Calculated properties

compound & space group & case & functional & remark & result & experiment \\
\hline
CuS₃Ta & Pnma & - & r²SCAN+D4 & - & volumetric mass density 5.52 g/cm^3; E_hull (compound itself excluded from the hull) 46 meV/atom & - \\
iron tungstate & P1̄ & - & r²SCAN+U & - & theoretical band gap E_g 1.33 eV & - \\
Fe₄KMnO₉Rb & P1̄ & - & r²SCAN+U & - & formation energy from the elements -1.78 eV per atom & - \\
YAlCO & P63mc & - & r²SCAN & - & volumetric mass density 4.46 g/cm^3; E_hull (compound itself excluded from the hull) 23 meV/atom; cohesion energy 6.38 eV per atom & - \\
beta-LiSn & - & - & r²SCAN & - & volumetric mass density 4.93 g/cm^3; E_hull (compound itself excluded from the hull) -21 meV/atom; cohesion energy 2.75 eV per atom; DOS at E_F 0.24 per eV per atom & - \\
AgF₈Ru & Fd3̄m & - & GGA-PBE & - & formation energy from the elements -1.32 eV per atom & - \\
GeMn₂Zn & I4/mmm & - & r²SCAN & - & net magnetization 0.00 μB/atom & - \\
potassium germanium chloride & P2₁/m & gap: G0W0, wavelength: 589, thickness: 500 & r²SCAN & - & theoretical Kane energy E_P of the lowest direct interband transition 1.09 eV & - \\
CoCrTe & F4̄3m & - & r²SCAN & - & volumetric mass density 7.62 g/cm^3; E_hull (compound itself excluded from the hull) 307 meV/atom; cohesion energy 3.46 eV per atom; DOS at E_F 0.83 per eV per atom & - \\
La₂O₆U & Immm & - & r²SCAN & - & net magnetization 0.00 μB/atom & - \\
AuInMg & Pnma & - & r²SCAN & - & volume per atom 20.6 Å^3/atom & - \\
kotulskite (PdTe) & P63/mmc & - & r²SCAN & - & volumetric mass density 8.94 g/cm^3; E_hull (compound itself excluded from the hull) 23 meV/atom; cohesion energy 3.54 eV per atom; DOS at E_F 0.53 per eV per atom & density 9.18 g/cm³ (kotulskite, nickeline type), cohesive energy 626 kJ/mol, or 3.24 eV per atom (heats of formation) \\
Y2Co15Cu2 & C2/m & - & r²SCAN & - & volumetric mass density 8.18 g/cm^3; E_hull (compound itself excluded from the hull) 41 meV/atom; cohesion energy 4.61 eV per atom; DOS at E_F 0.69 per eV per atom & - \\
Bi₂C₄₃O₉ & P3 & - & r²SCAN+rVV10 & - & formation energy from the elements -0.36 eV per atom & - \\
BeNaP & P6₃/mmc & - & diffusion Monte Carlo on cohesion (with LDA's fixed nodes, against r²SCAN) & - & change in cohesive energy on going from DFT to diffusion QMC -0.16 eV per atom & - \\
CoFeO₄V & Imma & - & r²SCAN & - & volume per atom 10.5 Å^3/atom & - \\
Ba₁₀Na₆O₂₈W₅ & I4̄ & - & HSE06 & - & volume per atom 15.2 Å^3/atom & - \\
Fe₂(SO₄)₂(OH)·H₂O & P1 & - & r²SCAN+U & - & volumetric mass density 3.17 g/cm^3; E_hull (compound itself excluded from the hull) 10 meV/atom & - \\
B₁₆Sc₇Zr₆ & R3̄m & - & r²SCAN & the magnetic order is undecided & net magnetization 0.09 μB/atom & - \\
thallium cobalt trichloride & R3̄c & - & r²SCAN+U & - & maximum local moment m_max 2.65 Bohr magnetons; spontaneous magnetization 0.00 T; magnetic energy difference ΔE = E_other − E_FM (lowest-energy other order) -75 meV per magnetic atom & - \\
Cl₆RbVW & P3m1 & - & r²SCAN+U & - & volume per atom 29.5 Å^3/atom & - \\
BaBiK & F4̄3m & - & GGA-PBE & - & volumetric mass density 4.30 g/cm^3; E_hull (compound itself excluded from the hull) 3 meV/atom; cohesion energy 2.46 eV per atom & - \\
CeCo₂Ge₂ & I4/mmm & - & GGA-PBE & - & formation energy from the elements -0.57 eV per atom & - \\
barium yttrium oxide & Fd3̄m & - & PBEsol, harmonic & - & lowest Γ-point optical phonon frequency (PBEsol, negative if imaginary) 108 cm^-1; highest Γ-point phonon frequency without LO-TO splitting (PBEsol) 556 cm^-1; lowest phonon frequency at cell-doubling q-points (PBEsol, negative if imaginary) 54 cm^-1; largest imaginary phonon frequency from PBEsol (shown as negative, 0 if none) 0 cm^-1; highest phonon frequency calculated with PBEsol 556 cm^-1; mean vibrational frequency calculated with the PBEsol functional 277 cm^-1 & - \\